With DFT (r2SCAN), we obtain for Sc5Mg (No. 166) a volume of 24.7 Å³/atom.

Calculations on CaNiAl2 (No. 63) with DFT (r2SCAN) yield a volume of 18.6 Å³/atom.

Calculations on Ba2La2Mn4O11 (No. 65) with DFT (r2SCAN) yield a volume of 12.8 Å³/atom.

Calculations on RbPbBrCl2 (No. 127) with r2SCAN+rVV10 yield a volume of 34.5 Å³/atom.